Computed values

ordered Rb0.8K0.2I [Immm, no. 71], neutral K antisite on the Rb site (site 2 of 2), 30-atom supercell
functional: HSE06 hybrid DFT
calculated widest gap near the Fermi level: 4.785 eV
calculated gap between filled and empty levels: 4.785 eV